Compound & Symmetry & Case & Theory & Result \\
\hline
Sc$_{3}$CuAl$_{2}$ & P4/mmm & - & r2SCAN-L & mean density of states in a window of roughly ±0.4 eV centred on E$_{F}$ 0.657 states/eV per atom \\
Mo5Cr3N8 & Pmm2 & neutral Cr vacancy (site 2 of 2), 32-atom cell & r²SCAN & mean density of states in a window of roughly ±0.4 eV centred on E$_{F}$ 0.397 states/eV per atom; spin polarization near E$_{F}$ 10.70 %; net spin magnetization integrated over the cell 7.625 Bohr magnetons; maximum spin magnetic moment on a single atom 2.017 Bohr magnetons \\
ScZn$_{2}$ & P6$_{3}$/mmc & - & HSE & mean density of states in a window of roughly ±0.4 eV centred on E$_{F}$ 0.576 states/eV per atom \\
CaYCu$_{2}$Ge$_{2}$ & P$\bar{3}$m1 & neutral $\mathrm{Y_{Cu}}$, periodic cell with 24 atoms & GGA-PBEsol & mean density of states in a window of roughly ±0.4 eV centred on E$_{F}$ 0.362 states/eV per atom \\